Q: What does rVV10 give for monoclinic CuBrCl (space group P21/m, no. 11)?
A: The bulk modulus B_0 is 21 GPa.

Q: What does r2SCAN+D3(BJ)-ATM give for orthorhombic MgAs2 (space group Pna21, no. 33) (remark: doubtful: it includes the strain energy of another functional's geometry)?
A: The formation energy is -0.4 eV atom⁻¹.